| Crystal | Case | Method | Remark | Result |
|---|---|---|---|---|
| amorphous phase of In-Ga-Zn-O with 2:3:1 cation stoichiometry | Ga atom (bonded to 4 O at 1.80 to 1.91 Å) (the higher in coupling of 2 such), defect-free quenched configuration #4 | r2SCAN | such values missed their lab check; a learned potential made the glass | C_Q(⁷¹Ga) -11.6 MHz; electric field gradient asymmetry parameter 0.48 |
| amorphous Ga-Zn mixed oxide with a molar Ga-to-Zn ratio of 1:2 | Ga atom (bonded to 5 O; 3.77 Å from the defect) at an O vacancy with one H 2.6 Å away (charge -1; as H on metal; the missing O was bonded to 4 Zn; the metals nearest to the vacant site are Zn at 1.5 Å, Zn at 1.6 Å, Zn at 1.8 Å, Zn at 2.1 Å and Zn at 3.5 Å) | LAK on r²SCAN geometries | such values missed their lab check; a learned potential made the glass; metals trap two of the electrons, and in HSE06 such forms are almost never as stable as charge +1 | C_Q(⁷¹Ga) 20.7 MHz |
| amorphous In-Ga mixed oxide with a molar In-to-Ga ratio of 1:1 | Ga atom (bonded to 4 O at 1.85 to 1.91 Å), defect-free quenched configuration #7 | HSE06 on r²SCAN geometries | such values missed their lab check; a learned potential made the glass | C_Q(⁷¹Ga) 33.6 MHz |
| amorphous Ga-Zn mixed oxide with a molar Ga-to-Zn ratio of 5:1 | Ga atom (with a share of the trapped electrons; neighbours O at 1.92, 1.95 and 1.96 Å; nearest metal Zn at 2.43 Å; 3.13 Å from the defect) at interstitial H (charge -1; as a hydroxyl; nearest metals Ga at 2.3 Å, Ga at 2.4 Å, Ga at 2.6 Å, Zn at 2.7 Å and Ga at 3.1 Å) | r2SCAN | such values missed their lab check; a learned potential made the glass; metals trap two of the electrons | C_Q(⁷¹Ga) -21.6 MHz; electric field gradient asymmetry parameter 0.25 |
| amorphous phase of In-Ga-Zn-O with 1:2:1 cation stoichiometry | Ga atom (bonded to 4 O; 3.46 Å from the defect) at an O vacancy holding one H (charge +1; as H on metal; the missing O was bonded to 1 In and 2 Ga; nearest metals Ga at 1.9 Å, In at 2.1 Å, Ga at 2.4 Å, Zn at 2.8 Å and In at 3.6 Å) | HSE06 on r²SCAN geometries | such values missed their lab check; a learned potential made the glass | C_Q(⁷¹Ga) 21.8 MHz |
| amorphous Ga-Zn mixed oxide with a molar Ga-to-Zn ratio of 2:1 | Ga atom (bonded to 4 O; 3.81 Å from the defect) at an O vacancy holding one H (charge +1; as H on metal; the missing O was bonded to 2 Ga and 1 Zn; nearest metals Ga at 1.8 Å, Zn at 2.1 Å, Ga at 2.7 Å, Ga at 3.6 Å and Ga at 3.6 Å) | HSE06 on r²SCAN geometries | such values missed their lab check; a learned potential made the glass | C_Q(⁷¹Ga) -12.9 MHz |
| amorphous phase of In-Ga-Zn-O with 1:4:1 cation stoichiometry | Ga atom (with a share of the trapped electrons; neighbours O at 1.95, 2.01, 2.03 and 2.07 Å; nearest metal Ga at 2.54 Å; 1.68 Å from the defect) at an O vacancy (charge 0; the missing O was bonded to 2 Ga; nearest metals Ga at 1.7 Å, Ga at 1.7 Å, Zn at 2.7 Å, Ga at 2.9 Å and Zn at 3.1 Å) | HSE06 on r²SCAN geometries | such values missed their lab check; a learned potential made the glass | C_Q(⁷¹Ga) -12.3 MHz; electric field gradient asymmetry parameter 0.35 |
| amorphous phase of In-Ga-Zn-O with 2:1:2 cation stoichiometry | Ga atom (bonded to 4 O at 1.83 to 1.91 Å), defect-free quenched configuration #6 | HSE06 on r²SCAN geometries | such values missed their lab check; a learned potential made the glass | C_Q(⁷¹Ga) -14.8 MHz |
| amorphous In-Ga oxide (In:Ga = 1:5) | Ga atom (bonded to 5 O; to 4 O without the defect; 2.41 Å from the defect) at interstitial H (charge +1; as a hydroxyl; nearest metals Ga at 2.4 Å, Ga at 2.6 Å, Ga at 2.7 Å, In at 2.8 Å and In at 2.9 Å) | LAK on r²SCAN geometries | such values missed their lab check; a learned potential made the glass; the sign means little, as η is near 1 | C_Q(⁷¹Ga) -17.6 MHz |
| amorphous Ga2O3 | Ga atom (bonded to 6 O; 3.93 Å from the defect) at an O vacancy (charge 0; the missing O was bonded to 3 Ga; nearest metals Ga at 1.6 Å, Ga at 1.8 Å, Ga at 2.1 Å, Ga at 3.1 Å and Ga at 3.3 Å) | r2SCAN | such values missed their lab check; a learned potential made the glass | C_Q(⁷¹Ga) 11.2 MHz; electric field gradient asymmetry parameter 0.54 |
| amorphous In-Ga mixed oxide with a molar In-to-Ga ratio of 1:2 | Ga atom (bonded to 4 O; 3.59 Å from the defect) at an O vacancy (charge 0; the missing O was bonded to 2 In and 1 Ga; nearest metals In at 1.8 Å, Ga at 1.8 Å, In at 2.5 Å, Ga at 3.6 Å and Ga at 3.6 Å) | r2SCAN | such values missed their lab check; a learned potential made the glass | C_Q(⁷¹Ga) 19.8 MHz; electric field gradient asymmetry parameter 0.80 |
| amorphous phase of In-Ga-Zn-O with 3:2:1 cation stoichiometry | Ga atom (with a share of the trapped electrons; neighbours O at 1.85, 1.90 and 1.95 Å; nearest metal Ga at 2.44 Å; 1.77 Å from the defect) at an O vacancy (charge 0; the missing O was bonded to 2 In and 2 Ga; nearest metals Ga at 1.7 Å, Ga at 1.8 Å, In at 2.0 Å, In at 2.4 Å and In at 3.5 Å) | LAK on r²SCAN geometries | such values missed their lab check; a learned potential made the glass; includes a lasting rearrangement of the glass; the sign means little, as η is near 1 | C_Q(⁷¹Ga) 19.1 MHz; electric field gradient asymmetry parameter 0.80 |
| amorphous Ga-Zn mixed oxide with a molar Ga-to-Zn ratio of 1:1 | Ga atom (bonded to 4 O; 3.24 Å from the defect) at an O vacancy (charge +2; the missing O was bonded to 1 Ga and 3 Zn; nearest metals Ga at 2.1 Å, Zn at 2.7 Å, Zn at 2.8 Å, Zn at 2.9 Å and Ga at 3.2 Å) | HSE06 on r²SCAN geometries | such values missed their lab check; a learned potential made the glass; includes a lasting rearrangement of the glass | C_Q(⁷¹Ga) -8.4 MHz |
| a-InGaZnO4 (cooling rate 270 K/ps) | Ga atom (bonded to 5 O; 3.44 Å from the defect) at an O vacancy with one H 2.3 Å away (charge -1; as H on metal; the missing O was bonded to 2 In and 2 Zn; the metals nearest to the vacant site are Zn at 1.6 Å, In at 1.8 Å, Zn at 1.9 Å, In at 2.3 Å and Ga at 3.4 Å) | HSE06 on r²SCAN geometries | such values missed their lab check; a learned potential made the glass; it may ionize in a larger cell; metals trap two of the electrons, and in HSE06 such forms are almost never as stable as charge +1 | C_Q(⁷¹Ga) 23.9 MHz |
| amorphous phase of In-Ga-Zn-O with 1:3:6 cation stoichiometry | Ga atom (bonded to 4 O; 3.97 Å from the defect) at an O vacancy (charge +2; the missing O was bonded to 4 Zn; nearest metals Zn at 2.4 Å, Zn at 2.8 Å, Zn at 3.0 Å, Zn at 3.1 Å and Ga at 3.6 Å) | HSE06 on r²SCAN geometries | such values missed their lab check; a learned potential made the glass; includes a lasting rearrangement of the glass; the sign means little, as η is near 1 | C_Q(⁷¹Ga) 9.4 MHz |
| amorphous phase of In-Ga-Zn-O with 5:1:6 cation stoichiometry | Ga atom (bonded to 4 O; 3.88 Å from the defect) at an O vacancy with one H 2.7 Å away (charge -1; as H on metal; the missing O was bonded to 2 In and 2 Zn; the metals nearest to the vacant site are In at 1.7 Å, Zn at 1.9 Å, In at 2.0 Å, Zn at 2.7 Å and Ga at 3.6 Å) | LAK on r²SCAN geometries | such values missed their lab check; a learned potential made the glass; it may ionize in a larger cell; metals trap two of the electrons, and in HSE06 such forms are almost never as stable as charge +1 | C_Q(⁷¹Ga) 7.4 MHz |